Crystal & Symmetry & Case & Method & Remark & Result \\
\hline
LiMgIrSn & F$\bar{4}$3m & - & GGA-PBEsol & - & average DOS within approximately ±0.2 eV of the Fermi level 0.412 states/eV per atom; avg. Fermi velocity v$_{F}$ 7.671 10⁵ m/s; shear modulus (VRH average) 49.86 GPa; VRH Young's modulus 130.0 GPa; elastic modulus C$_{11}$ 142.2 GPa; elastic modulus C$_{12}$ 94.70 GPa \\
Zr$_{3}$SSe$_{3}$Te$_{2}$ & P3m1 & - & r²SCAN & - & average DOS within approximately ±0.2 eV of the Fermi level 0.174 states/eV per atom \\
RuRh$_{2}$Pt & I$\bar{4}$m2 & ε_[001] = +1%, uniaxial & HSE & - & average DOS within approximately ±0.2 eV of the Fermi level 0.882 states/eV per atom; avg. Fermi velocity v$_{F}$ 5.815 10⁵ m/s; energy difference ΔE with respect to the unstrained lattice 1.377 meV atom⁻¹; axial stress under uniaxial loading (tensile positive) 3.235 GPa \\
TaCoCu$_{4}$ & F$\bar{4}$3m & - & DFT-LDA & - & average DOS within approximately ±0.2 eV of the Fermi level 0.398 states/eV per atom \\
Pt5AlP & P4/mmm & - & OFR2 & - & average DOS within approximately ±0.2 eV of the Fermi level 0.145 states/eV per atom \\
ZrTiN$_{2}$ & Pmma & - & HSE & - & average DOS within approximately ±0.2 eV of the Fermi level 0.240 states/eV per atom \\
PdNiAuIn & Pmmm & biaxially strained by -2% in the (001) plane & HSE03 & - & average DOS within approximately ±0.2 eV of the Fermi level 0.197 states/eV per atom; energy difference ΔE with respect to the unstrained lattice 8.387 meV atom⁻¹; mean biaxial stress (tension positive) -4.672 GPa \\
Zn2Si & Fm-3m & - & vdW-DF3-opt1 & - & average DOS within approximately ±0.2 eV of the Fermi level 0.226 states/eV per atom; avg. Fermi velocity v$_{F}$ 10.34 10⁵ m/s; shear modulus (VRH average) 21.57 GPa; VRH Young's modulus 59.39 GPa; elastic modulus C$_{11}$ 100.4 GPa; elastic modulus C$_{12}$ 70.17 GPa \\
Pd$_{5}$AgSe & P4/mmm & - & optB88-vdW & doubtful & average DOS within approximately ±0.2 eV of the Fermi level 0.570 states/eV per atom \\
TiNiAl$_{2}$ & Cmcm & - & GGA-PBEsol & - & average DOS within approximately ±0.2 eV of the Fermi level 0.573 states/eV per atom; shear modulus (VRH average) 70.22 GPa; VRH Young's modulus 180.0 GPa; VRH Poisson's ratio 0.281; longitudinal acoustic velocity (polycrystalline average) 7.016 km/s; polycrystalline transverse sound velocity 3.870 km/s \\
WAs2 & C2/m & +0.5% biaxial strain in the (001) plane & optB86b-vdW & - & average DOS within approximately ±0.2 eV of the Fermi level 0.401 states/eV per atom \\
YCu3Zn2 & Cmmm & - & r²SCAN & - & average DOS within approximately ±0.2 eV of the Fermi level 0.531 states/eV per atom; polarization-averaged intraband plasma energy 5.919 eV; direction-averaged ρλ 9.555 10⁻¹⁶ Ω m² \\
SrCaIr$_{2}$Fe$_{2}$Ge$_{4}$ & C222 & - & HSE & - & average DOS within approximately ±0.2 eV of the Fermi level 0.293 states/eV per atom; spin polarization P close to the Fermi level 19.95 %; maximum atom-resolved spin moment 3.261 μB \\
Ti$_{6}$BSb$_{2}$ & P$\bar{6}$2m & - & r²SCAN+rVV10 & - & average DOS within approximately ±0.2 eV of the Fermi level 0.416 states/eV per atom \\
SrMgPd$_{2}$Ga & I$\bar{4}$m2 & - & WC & - & average DOS within approximately ±0.2 eV of the Fermi level 0.460 states/eV per atom \\
Al$_{4}$AsSe$_{3}$ & I4/mmm & at the lattice parameters of Al$_{4}$AsS$_{3}$ & HSE & - & average DOS within approximately ±0.2 eV of the Fermi level 0.266 states/eV per atom \\